## LaTa4O12 (Im-3m), point defect Sb_Ta, site fraction 1/8
PET-OMat-S (machine-learned potential) results
energy of substitution: 5.62 eV

## MgZr2 (C2/m), point defect Sc_Zr, site fraction 1/24
hybrid DFT (HSE06) results
energy of substitution: -0.26 eV

## NiAl2O4 (I41/amd), point defect Sc_Al, site fraction 1/8
DFT (r2SCAN) results
remark: doubtful: the cell isn't fully relaxed
energy of substitution: -2.42 eV

## CaAl2O4 (P21/m), point defect Br_O (site 3 of 4), site fraction 1/16
DFT (r2SCAN) results
energy of substitution: 7.70 eV

## Hf5TiN6 (P-6m2), point defect Sn_Ti, site fraction 1/4
PET-MAD-S 1.6 (machine-learned potential) results
energy of substitution: 6.41 eV

## Mg3Nb6O11 (P-3m1), point defect Ta_Nb, site fraction 1/12
DFT (PBEsol) results
energy of substitution: -0.01 eV

## Ga3Al2As5 (I-4m2), Si substituting for Ga (site 2 of 2), 1 in 9
PET-MAD-S 1.6 (machine-learned potential) results
energy of substitution: 0.82 eV

## CdZn2SeTe2 (Cm), point defect As_Te (next to 2 Cd and 2 Zn), site fraction 1/12
PBEsol+D3 results
remark: doubtful: it includes the strain energy of another functional's geometry
energy of substitution: 1.02 eV

## lithium niobate-type MgTiO3, point defect Zr_Ti, site fraction 1/8
hybrid DFT (HSE06) results
remark: doubtful: it includes the strain energy of another functional's geometry
energy of substitution: -0.62 eV

## TiCu2 (P6/mmm), point defect Mg_Ti, site fraction 1/9
r2SCAN+rVV10 results
energy of substitution: 1.18 eV

## FePt3 (P4/mmm), Ti substituting for Pt (site 2 of 2), 1 in 24
DFT (r2SCAN) results
remark: doubtful: it includes the strain energy of another functional's geometry
energy of substitution: -1.99 eV

## MgRuIrGe (F-43m), point defect Sn_Mg, site fraction 1/8
DFT (PBEsol) results
remark: doubtful
energy of substitution: 0.34 eV